Computed values

A Zn atom (neighbours O at 1.95, 1.95, 1.97 and 2.00 Å; nearest metal Zn at 2.77 Å; 2.76 Å from the defect) at interstitial H (charge 0; as H on metal; nearest metals Zn at 1.7 Å, Zn at 1.7 Å, Zn at 2.6 Å, Zn at 2.8 Å and Zn at 2.9 Å) in amorphous oxide of In and Zn in the atomic ratio 1:5 was studied in LAK on r2SCAN geometries (remark: a learned potential made the glass; this form is never the stable one in HSE06), where its net s spin on the atom (in its PAW sphere) equals -0.002 electrons, its net p spin on the atom (in its PAW sphere) equals -0.002 electrons and its net d spin on the atom (in its PAW sphere) equals 0.001 electrons.
Within r2SCAN meta-GGA, a Ga atom (neighbours O at 1.81, 1.82 and 1.83 Å; nearest metal Ga at 2.64 Å; 2.44 Å from the defect) at an O vacancy holding one H (charge 0; as H on metal; the missing O was bonded to 1 In and 2 Ga; nearest metals Ga at 1.6 Å, In at 2.1 Å, Ga at 2.4 Å, In at 3.5 Å and Zn at 3.5 Å) in a-InGaZnO₄ at a low density of 5.53 g/cm³ (remark: a learned potential made the glass; this form is never the stable one in HSE06) is found to have a net s spin on the atom (in its PAW sphere) of 0.022 electrons, a net p spin on the atom (in its PAW sphere) of 0.058 electrons and a net d spin on the atom (in its PAW sphere) of 0.022 electrons.
Within HSE06 on r2SCAN geometries, a Zn atom (neighbours O at 1.93, 1.98 and 1.98 Å; nearest metal Ga at 2.85 Å; 1.85 Å from the defect) with the most spin in its sphere at an O vacancy (charge +1; the missing O was bonded to 1 In, 1 Ga and 1 Zn; nearest metals Zn at 1.8 Å, In at 1.9 Å, Ga at 2.4 Å, Zn at 3.0 Å and In at 3.3 Å) in amorphous In-Ga-Zn-O (In:Ga:Zn = 2:1:2) (remark: a learned potential made the glass; this form is never the stable one in HSE06) is found to have a net s spin on the atom (in its PAW sphere) of 0.063 electrons, a net p spin on the atom (in its PAW sphere) of 0.054 electrons and a net d spin on the atom (in its PAW sphere) of 0.001 electrons.
Within r2SCAN meta-GGA, an H atom (neighbours Ga at 1.76 Å (which has 2 O), In at 2.00 Å (5 O), In at 2.35 Å (5 O); nearest O at 2.55 and 2.72 Å) at an O vacancy holding one H (charge 0; as H on metal; the missing O was bonded to 2 In and 1 Ga; nearest metals Ga at 1.9 Å, In at 2.0 Å, In at 2.3 Å, Ga at 3.3 Å and Zn at 3.4 Å) in amorphous In-Ga-Zn-O (In:Ga:Zn = 3:2:1) (remark: a learned potential made the glass; it may ionize in a larger cell; this form is never the stable one in HSE06) is found to have a net s spin on the atom (in its PAW sphere) of 0.021 electrons.
Within HSE06 on r2SCAN geometries, an In atom (neighbours O at 2.06, 2.10, 2.11, 2.12 and 2.17 Å; nearest metal Zn at 3.05 Å; 4.15 Å from the defect) at an O vacancy holding two H (charge +1; as two H on metals; the missing O was bonded to 3 In and 1 Zn; nearest metals In at 2.2 Å, In at 2.2 Å, In at 2.5 Å, Zn at 2.6 Å and In at 3.3 Å) in amorphous oxide of In and Zn in the atomic ratio 2:1 (remark: a learned potential made the glass; the structure isn't a minimum in HSE06; this form is never the stable one in HSE06) is found to have a net s spin on the atom (in its PAW sphere) of -0.002 electrons, a net p spin on the atom (in its PAW sphere) of -0.001 electrons and a net d spin on the atom (in its PAW sphere) of 0.002 electrons.
Within r2SCAN meta-GGA, an In atom (neighbours O at 2.12, 2.12 and 2.16 Å; H at 2.25 Å; nearest metal In at 3.11 Å; 1.95 Å from the defect) with the most spin in its sphere at an O vacancy holding one H (charge 0; as H on metal; the missing O was bonded to 3 In; nearest metals In at 2.0 Å, In at 2.2 Å, In at 2.4 Å, Zn at 3.4 Å and Zn at 3.5 Å) in amorphous In-Ga-Zn-O (In:Ga:Zn = 3:1:2) (remark: a learned potential made the glass; it may ionize in a larger cell; this form is never the stable one in HSE06) is found to have a net s spin on the atom (in its PAW sphere) of 0.209 electrons, a net p spin on the atom (in its PAW sphere) of 0.073 electrons and a net d spin on the atom (in its PAW sphere) of -0.005 electrons.
An In atom (neighbours O at 2.10, 2.11, 2.12, 2.12 and 2.18 Å; nearest metal Zn at 2.98 Å; 4.72 Å from the defect) at an O vacancy (charge +1; the missing O was bonded to 4 Zn; nearest metals Zn at 1.8 Å, Zn at 1.9 Å, Zn at 2.0 Å, Zn at 3.0 Å and Zn at 3.3 Å) in amorphous In-Ga-Zn-O (In:Ga:Zn = 1:1:4) was studied in HSE06 on r2SCAN geometries (remark: a learned potential made the glass; it may ionize in a larger cell; this form is never the stable one in HSE06), where its net s spin on the atom (in its PAW sphere) equals 0.006 electrons, its net p spin on the atom (in its PAW sphere) equals 0.000 electrons and its net d spin on the atom (in its PAW sphere) equals 0.001 electrons.
A Ga atom (neighbours O at 1.83, 1.84, 1.86 and 1.86 Å; nearest metal Ga at 2.93 Å; 4.06 Å from the defect) at an O vacancy (charge +1; the missing O was bonded to 3 Ga; nearest metals Ga at 1.9 Å, Ga at 2.4 Å, Ga at 3.0 Å, Ga at 3.2 Å and Ga at 3.7 Å) in Ga₂O₃ (amorphous) was studied in HSE06 on r2SCAN geometries (remark: a learned potential made the glass; this form is never the stable one in HSE06), where its net s spin on the atom (in its PAW sphere) equals 0.002 electrons, its net p spin on the atom (in its PAW sphere) equals 0.003 electrons and its net d spin on the atom (in its PAW sphere) equals 0.001 electrons.
An O atom (neighbours Zn at 1.96 Å (which has 3 O), Zn at 2.02 Å (4 O), In at 2.19 Å (6 O), Ga at 2.23 Å (6 O), In at 2.37 Å (4 O); 3.15 Å from the defect) at an O vacancy holding one H (charge 0; as H on metal; the missing O was bonded to 2 Ga and 1 Zn; nearest metals In at 1.9 Å, Zn at 2.2 Å, Ga at 2.7 Å, In at 3.0 Å and Ga at 3.1 Å) in amorphous In-Ga-Zn-O (In:Ga:Zn = 1:1:2) was studied in LAK on r2SCAN geometries (remark: a learned potential made the glass; it may ionize in a larger cell; this form is never the stable one in HSE06), where its net s spin on the atom (in its PAW sphere) equals 0.011 electrons and its net p spin on the atom (in its PAW sphere) equals 0.089 electrons.
Within r2SCAN meta-GGA, an O atom (neighbours Ga at 1.86 Å (which has 3 O), Ga at 1.90 Å (4 O), Zn at 2.15 Å (5 O), Zn at 2.22 Å (4 O); 2.67 Å from the defect) at an O vacancy (charge +1; the missing O was bonded to 1 In, 1 Ga and 2 Zn; nearest metals Ga at 1.9 Å, Zn at 2.0 Å, Zn at 2.3 Å, In at 2.8 Å and Ga at 3.5 Å) in amorphous In-Ga-Zn-O (In:Ga:Zn = 1:3:6) (remark: a learned potential made the glass; this form is never the stable one in HSE06) is found to have a net s spin on the atom (in its PAW sphere) of 0.008 electrons and a net p spin on the atom (in its PAW sphere) of 0.071 electrons.
An O atom (neighbours Ga at 1.85 Å (which has 4 O), Ga at 1.87 Å (5 O), Ga at 2.20 Å (5 O); 2.36 Å from the defect) at interstitial H (charge 0; as H on metal; nearest metals Zn at 2.0 Å, Ga at 2.1 Å, Ga at 2.6 Å, Ga at 2.9 Å and Ga at 3.2 Å) in amorphous In-Ga-Zn oxide (In:Ga:Zn = 1:4:1) was studied in r2SCAN meta-GGA (remark: a learned potential made the glass; this form is never the stable one in HSE06), where its net s spin on the atom (in its PAW sphere) equals 0.002 electrons and its net p spin on the atom (in its PAW sphere) equals 0.052 electrons.
An O atom (neighbours Ga at 1.81 Å (which has 3 O), Zn at 1.98 Å (4 O), In at 2.11 Å (5 O); 3.19 Å from the defect) at an O vacancy (charge +1; the missing O was bonded to 1 In, 1 Ga and 1 Zn; nearest metals Ga at 1.9 Å, Zn at 2.4 Å, In at 2.5 Å, Zn at 2.9 Å and In at 3.5 Å) in amorphous In-Ga-Zn-O (In:Ga:Zn = 4:2:3) was studied in LAK on r2SCAN geometries (remark: a learned potential made the glass; it may ionize in a larger cell; this form is never the stable one in HSE06), where its net s spin on the atom (in its PAW sphere) equals 0.007 electrons and its net p spin on the atom (in its PAW sphere) equals 0.055 electrons.
An In atom (neighbours O at 2.05, 2.09, 2.13, 2.18 and 2.39 Å; nearest metal Ga at 3.14 Å; 2.39 Å from the defect) at an O vacancy (charge +1; the missing O was bonded to 2 In, 1 Ga and 1 Zn; nearest metals In at 1.9 Å, Zn at 2.2 Å, In at 2.4 Å, Ga at 2.6 Å and Ga at 3.7 Å) in amorphous In-Ga-Zn-O (In:Ga:Zn = 2:3:1) was studied in r2SCAN meta-GGA (remark: a learned potential made the glass; it may ionize in a larger cell; this form is never the stable one in HSE06), where its net s spin on the atom (in its PAW sphere) equals 0.003 electrons, its net p spin on the atom (in its PAW sphere) equals 0.000 electrons and its net d spin on the atom (in its PAW sphere) equals 0.000 electrons.
An O atom (neighbours Zn at 1.90 Å (which has 4 O), Zn at 1.95 Å (4 O), In at 2.08 Å (4 O); 2.97 Å from the defect) at an O vacancy (charge +1; the missing O was bonded to 1 In and 2 Zn; nearest metals Zn at 1.9 Å, In at 2.0 Å, Zn at 2.9 Å, Zn at 3.3 Å and Zn at 3.4 Å) in amorphous oxide of In and Zn in the atomic ratio 1:2 was studied in r2SCAN meta-GGA (remark: a learned potential made the glass; it may ionize in a larger cell; this form is never the stable one in HSE06), where its net s spin on the atom (in its PAW sphere) equals 0.012 electrons and its net p spin on the atom (in its PAW sphere) equals 0.079 electrons.
Within HSE06 on r2SCAN geometries, an O atom (neighbours Zn at 1.90 Å (which has 4 O), In at 2.15 Å (5 O), In at 2.16 Å (6 O); 5.32 Å from the defect) at an O vacancy holding one H (charge 0; as H on metal; the missing O was bonded to 1 In and 2 Ga; nearest metals Ga at 1.9 Å, Ga at 1.9 Å, Zn at 3.0 Å, Ga at 3.1 Å and Ga at 3.2 Å) in amorphous In-Ga-Zn-O (In:Ga:Zn = 1:2:1) (remark: a learned potential made the glass; this form is never the stable one in HSE06) is found to have a net s spin on the atom (in its PAW sphere) of 0.008 electrons and a net p spin on the atom (in its PAW sphere) of 0.046 electrons.
Within r2SCAN meta-GGA, an O atom (neighbours In at 2.02 Å (which has 4 O), Zn at 2.03 Å (4 O), Zn at 2.03 Å (4 O), Zn at 2.35 Å (4 O); 2.79 Å from the defect) at an O vacancy (charge +1; the missing O was bonded to 1 In and 3 Zn; nearest metals Zn at 1.9 Å, Zn at 1.9 Å, Zn at 2.5 Å, In at 2.6 Å and In at 3.3 Å) in amorphous In-Zn oxide (In:Zn = 1:3) (remark: a learned potential made the glass; it may ionize in a larger cell; this form is never the stable one in HSE06) is found to have a net s spin on the atom (in its PAW sphere) of 0.007 electrons and a net p spin on the atom (in its PAW sphere) of 0.035 electrons.